## Bi2TiO5 (space group Cmc21)
HSE06 results
calculated band gap Eg: 3.89 eV

## RaNb2O6 (space group Fd-3m)
HSE06 results
calculated band gap Eg: 4.57 eV